We ran GGA-PBE on a (10-10) slab of rhombohedral cobalt monoaluminide (CoAl) in R-3m (3.9 Å film) and found that its magnetic moment per atom is 0.44 μB/atom.
When a two-dimensional structure of tetragonal SnSiTe in P4/nmm (2 layers) is calculated with GGA-PBE, the electronic density of states near the Fermi level (within about 0.2 eV) is 0.462 states/eV per atom.
When the (001) surface of NiSbS in P213 (5.9 Å film) is calculated with r²SCAN, the electronic density of states near the Fermi level (within about 0.2 eV) is 0.592 states/eV per atom.
When a sheet of BiSbSTe2 in R3m (2 layers) is calculated with DFT-LDA (remark: doubtful), the EA is 5.62 eV.
When hexagonal CsLuS2(11-20) in P63/mmc (7.9 Å film) is calculated with PBEsol+D3 (remark: doubtful: it includes the strain energy of another functional's geometry), the surface energy σ is 0.77 J/m^2.
We ran r²SCAN on a neutral titanium vacancy (Vac(Ti)) in orthorhombic TiVGe4 in F222 (36-atom cell) and found that its electronic density of states near the Fermi level (within about 0.4 eV) is 0.427 states/eV per atom.
We ran GGA-PBE on trigonal ordered CdS0.5Se0.5(11-20) in P3m1 (8.6 Å film) and found that its mean distance to the closest neighbouring atom is 2.547 Å, its vertical distance between the film's topmost and bottommost nuclei is 7.031 Å and its minimum interatomic distance is 2.483 Å.
We ran GGA-PBE on arsenic replacing antimony (AsSb) in aluminium antimonide (AlSb) (1 in 16) (remark: doubtful: it includes the strain energy of another functional's geometry) and found that its substitutional energy is -0.47 eV.
We ran WC on a (111)-oriented film of molybdenum (Mo) (about 13 Å thick, with Au for the outermost Mo) and found that its calculated band-gap energy is 0.00 eV.
When SrCa3Hg2Sn2 in P-4m2 is calculated with PET-MAD-S 1.6 (machine-learned potential), the average volume per atom is 29.0 Å³/atom.
We ran HSE on aluminum replacing yttrium (AlY) in A-type yttrium(III) oxide in P-3m1 (1 in 18) and found that its calculated largest energy gap near the Fermi level is 5.807 eV and its calculated E_LUMO − E_HOMO is 5.807 eV. Experiment gives undoped Y2O3 (Ia-3) a band gap of 5.6 eV (approximate).
We ran r²SCAN on tetragonal Hf2ZrCN2(110) in I4mm (6.8 Å film) and found that its mean distance to the closest neighbouring atom is 2.219 Å, its vertical distance between the film's topmost and bottommost nuclei is 4.719 Å and its minimum interatomic distance is 2.140 Å.